We ran ωB97M-V//ωB97X-D3(BJ) on the gas-phase dissociative electron attachment e⁻ + Ni(CO)(PMe3) → Ni(CO)⁻ + PMe3 (remark: not checked against measurements) and found that its thermodynamic threshold energy at 0 K is 1.43 eV.

When the gas-phase reaction NbO(OMe)3 → NbO(OMe)2 + OMe is calculated with CCSD(T)//PBE0-D3(BJ) (remark: not checked against measurements), the enthalpy of bond dissociation at 298 K is 451.2 kJ/mol.

When a free-standing (111) film of 5 cation layers cut from rhombohedral (R3) HfO2 (indexed on a 5.1 × 5.1 × 5.1 Å cell, with 1 × (F⁻ added on the positive face and O replaced by F on the negative face) per 44 Å² cell) is calculated with r²SCAN+rVV10 (remark: not checked against measurements; it may have no barrier to the lower form; only metastable), the average M–O_4c bond length on the positive polar face is 2.16 Å and the mean net Bader charge of O coordinated to 4 metal atoms at the positive polar face is -1.34 e.

We ran DFT (PBEsol) on planar-constrained hexagonal h-AlN with 33.3% of the cations replaced by Sc (clamped to the wurtzite phase's (0001) plane at -1% biaxial strain, one quasi-random Al32Sc16N48 cell) (remark: not checked against measurements) and found that its a is 3.236 Å and its cell length c is 4.503 Å.

When lanthanum osmium silicide (LaOsSi3) in I4mm (r2SCAN structure) is calculated with LAK, the ρ₀λ product along a (constant mean free path approximation) is 22.3 ×10⁻¹⁶ Ω m², the ρ₀λ product along c (constant mean free path approximation) is 12.3 ×10⁻¹⁶ Ω m² and the constant-mean-free-path ρλ (harmonic mean over the three principal axes) is 17.6 ×10⁻¹⁶ Ω m².

When the elementary step MoONCl2* → MoONCl* + Cl* on β-Mo2N(001) (Mo/N termination) is calculated with r²SCAN+rVV10//rev-vdW-DF2 (remark: this method puts whole depositions too far uphill), the Δ_rE for separately adsorbed species is 0.07 eV.

We ran HSE06-D3//r²SCAN+rVV10 on adsorbed WCl5 on unpassivated Si(100) with a p(2×2) buckled-dimer reconstruction (coverage 0.85 per nm², reacted: split into WCl3 (on Si) and 2 × Cl (on Si), 2 W-Cl bonds opened) (remark: the same calculation in r2SCAN+rVV10 missed its lab check; other products may be lower) and found that its adsorption energy of the reacted state relative to the gas-phase molecule (negative if exothermic) is -5.00 eV.

When Zn-Ti co-doped wurtzite AlN with 8.33% Zn and 8.33% Ti on the cation sites ((0001) film at -3% biaxial strain, one quasi-random Al40Zn4Ti4N48 cell, single domain) is calculated with r²SCAN+rVV10 (remark: this method missed its lab check), the out-of-plane d33,f of a substrate-clamped film is 2.62 pm/V.

We ran CCSD(T)//PBE0-D3(BJ) on the gas-phase reaction Al(CH3CH(CH2)CH3)2(CH2CHCH2) → Al(CH3CH(CH2)CH3)2 + CH2CHCH2 (remark: not checked against measurements; the program warned about an electronic state) and found that its molar reaction enthalpy at 298 K is 285.4 kJ/mol.

We ran ωB97M-V//ωB97X-D3(BJ) on gaseous MoCp(CO)3 (name: tricarbonyl(cyclopentadienyl)molybdenum) and found that its Mo 4d character of the excess-electron orbital in the relaxed anion is 58 %, its C 2p character of the excess-electron orbital in the relaxed anion is 22 %, its O 2p character of the excess-electron orbital in the relaxed anion is 18 % and its RMS orbital radius of the additional electron in the relaxed negative ion is 1.9 Å.

We ran scalar-relativistic LDA on an isolated pair of neutral Mn and Cu atoms (lowest electronic state found, classical scattering by the repulsive part of the potential, by centre-of-mass energy) (remark: not checked against measurements) and found that its elastic momentum-transfer cross section Q_m at 100 eV is 3.21 Å², its elastic momentum-transfer cross section Q_m at 300 eV is 1.97 Å², its elastic momentum-transfer cross section Q_m at 1000 eV is 1.05 Å² and its elastic momentum-transfer cross section Q_m at 3000 eV is 0.559 Å².

When gaseous ScCl2Br⁺ (doublet, cation of: bromodichloroscandium) is calculated with ωB97X-D3(BJ), the ω_1 (harmonic, 6 modes in ascending order) is 56 cm⁻¹, the ω_2 (harmonic, 6 modes in ascending order) is 74 cm⁻¹, the ω_3 (harmonic, 6 modes in ascending order) is 155 cm⁻¹, the ω_4 (harmonic, 6 modes in ascending order) is 256 cm⁻¹, the ω_5 (harmonic, 6 modes in ascending order) is 409 cm⁻¹ and the ω_6 (harmonic, 6 modes in ascending order) is 531 cm⁻¹.